Simulation summary

Task: estimate the transition-state theory on r2SCAN+rVV10 result for diethylzinc adsorbed on a full inhibitor layer of aniline (bound by aniline + OH* → C6H6N* + H2O; 4.2 per nm²), less one molecule per cell, on a-HfO2 (6.7 OH/nm²) (1.19 nm² periodic slab, gas held at 10 Pa) (remark: not checked against measurements; one patch of a glass that a learned potential made; with estimated vibrations).
Answer: common logarithm of the fraction of sites occupied by the intact molecule at equilibrium at 250 °C, disregarding reactions -6.1